Simulation summary

InGaAs2 (P-4m2, tetragonal) (in the InGaP2 lattice) was studied in LDA, where its lowest Γ-point phonon frequency excluding acoustic modes (imaginary reported as negative) equals 35.04 cm^-1.

HfSi5C5Sn (P3m1, trigonal) was studied in SevenNet-l3i5 (machine-learned potential), where its lowest Γ-point phonon frequency excluding acoustic modes (imaginary reported as negative) equals 16.93 cm^-1.

Within PET-OMAD-S+D3(BJ) (machine-learned potential), ZrSi5C6 (P31m, trigonal) is found to have a lowest Γ-point phonon frequency excluding acoustic modes (imaginary reported as negative) of 181.6 cm^-1.

In2PAs (R3m, rhombohedral) was studied in PBE, where its lowest Γ-point phonon frequency excluding acoustic modes (imaginary reported as negative) equals 48.12 cm^-1.

SiGe (Pmma) (-1.2% biaxial strain in the (100) plane) was studied in Tersoff (force field), where its lowest Γ-point phonon frequency excluding acoustic modes (imaginary reported as negative) equals 179.9 cm^-1.

Within PET-MAD-S 1.6 (machine-learned potential), K2AuAsCl6 (Fm-3m) is found to have a lowest Γ-point phonon frequency excluding acoustic modes (imaginary reported as negative) of -37.76 cm^-1.

Al4As3Sb (Cm) (+1.5% biaxial strain in the (010) plane) was studied in PBEsol, where its lowest Γ-point phonon frequency excluding acoustic modes (imaginary reported as negative) equals 59.30 cm^-1.

Within PBEsol, TiSiO4 (F-43m, cubic) is found to have a lowest Γ-point phonon frequency excluding acoustic modes (imaginary reported as negative) of 17.26 cm^-1 and a ⟨ε∞⟩ of 2.597.

Fe3PbSn (R-3m, rhombohedral) was studied in SevenNet-l3i5 (machine-learned potential), where its lowest Γ-point phonon frequency excluding acoustic modes (imaginary reported as negative) equals 46.24 cm^-1.

Ba2Fe4S3Se3 (Amm2, orthorhombic) was studied in SevenNet-l3i5 (machine-learned potential), where its lowest Γ-point phonon frequency excluding acoustic modes (imaginary reported as negative) equals 20.13 cm^-1.

GaAlSb2 (Pmc21, orthorhombic) (+5.4% [100]/[010] shear strain) was studied in PBE, where its lowest Γ-point phonon frequency excluding acoustic modes (imaginary reported as negative) equals 39.99 cm^-1.

Within EAM (force field), L12-ordered Cu3Ag is found to have a lowest Γ-point phonon frequency excluding acoustic modes (imaginary reported as negative) of 128.4 cm^-1.

Within EAM (force field), AgNi (P3m1, trigonal) is found to have a lowest Γ-point phonon frequency excluding acoustic modes (imaginary reported as negative) of 57.74 cm^-1.

Within PBEsol, D022 NbAl3 (I4/mmm) (+2.4% uniaxial strain along [001]) is found to have a lowest Γ-point phonon frequency excluding acoustic modes (imaginary reported as negative) of 164.1 cm^-1.

Within MACE-MPA-0 (machine-learned potential), ZrSnO4 (Cmmm, orthorhombic) (-3% (010) biaxial strain, out-of-plane dimension fixed) is found to have a lowest Γ-point phonon frequency excluding acoustic modes (imaginary reported as negative) of 62.36 cm^-1.

corderoite (Hg3S2Cl2) (I213, cubic) (external pressure of 4 GPa) was studied in PET-OMAD-S (machine-learned potential), where its lowest Γ-point phonon frequency excluding acoustic modes (imaginary reported as negative) equals 27.83 cm^-1.

GaAlP2 (P3m1, trigonal) (external pressure of 2 GPa) was studied in PBEsol, where its lowest Γ-point phonon frequency excluding acoustic modes (imaginary reported as negative) equals 83.18 cm^-1 and its ⟨ε∞⟩ equals 9.400.

InAlPSb (R3m) (-2% biaxial strain in the (0001) plane) was studied in PBEsol, where its lowest Γ-point phonon frequency excluding acoustic modes (imaginary reported as negative) equals 48.14 cm^-1.

Within PBE, a 2D sheet of HfTaSe4 (-3% equibiaxial in-plane strain) is found to have a lowest Γ-point phonon frequency excluding acoustic modes (imaginary reported as negative) of 69.86 cm^-1.

Sr2CoMnO5 (P4/mmm) was studied in MACE-MPA-0 (machine-learned potential), where its lowest Γ-point phonon frequency excluding acoustic modes (imaginary reported as negative) equals -92.44 cm^-1.

NiAs-type TiAs was studied in PET-MAD-S 1.6 (machine-learned potential), where its lowest Γ-point phonon frequency excluding acoustic modes (imaginary reported as negative) equals 186.8 cm^-1.

Within MACE-MPA-0 (machine-learned potential), Mg2CdGe3O6 (Cm, monoclinic) is found to have a lowest Γ-point phonon frequency excluding acoustic modes (imaginary reported as negative) of 32.55 cm^-1.

marcasite-type RuSb2 was studied in rev-vdW-DF2, where its lowest Γ-point phonon frequency excluding acoustic modes (imaginary reported as negative) equals 88.02 cm^-1.

Within MACE-MPA-0 (machine-learned potential), CuW (P4/mmm) is found to have a lowest Γ-point phonon frequency excluding acoustic modes (imaginary reported as negative) of 134.8 cm^-1.

Within LDA, trigonal Te (-1.5% uniaxial deformation along [11-20]) is found to have a lowest Γ-point phonon frequency excluding acoustic modes (imaginary reported as negative) of 77.43 cm^-1.

HgCdSTe (P3m1, trigonal) was studied in MACE-MPA-0 (machine-learned potential), where its lowest Γ-point phonon frequency excluding acoustic modes (imaginary reported as negative) equals 33.97 cm^-1.

CaZrO3 (P4mm) was studied in PBE, where its lowest Γ-point phonon frequency excluding acoustic modes (imaginary reported as negative) equals 71.19 cm^-1, its ⟨ε∞⟩ equals 4.226, its n_avg (long-wavelength limit, mean over directions) equals 2.056 and its optical anisotropy Δn (ne − no) equals -0.046. In experiments on CaZrO3 (orthorhombic perovskite, Pnma), the refractive index is 2.05 (at 589 nm, least principal value).

Within PBE, a 2D sheet of CdF2 is found to have a lowest Γ-point phonon frequency excluding acoustic modes (imaginary reported as negative) of 227.0 cm^-1.

In3GaTe2Se2 (P3m1) was studied in PBE+D3(BJ), where its lowest Γ-point phonon frequency excluding acoustic modes (imaginary reported as negative) equals 18.23 cm^-1.

Within MACE-MPA-0 (machine-learned potential), ScSbSe3 (Immm, orthorhombic) (remark: doubtful: it relaxed to a cell whose proportions differ from the given one's by over 8%) is found to have a lowest Γ-point phonon frequency excluding acoustic modes (imaginary reported as negative) of -92.43 cm^-1.

Within PW91, tetragonal PtS is found to have a lowest Γ-point phonon frequency excluding acoustic modes (imaginary reported as negative) of 104.4 cm^-1.

Within MACE-MPA-0 (machine-learned potential), NaScZr2O6 (P4/mmm, tetragonal) is found to have a lowest Γ-point phonon frequency excluding acoustic modes (imaginary reported as negative) of -314.5 cm^-1.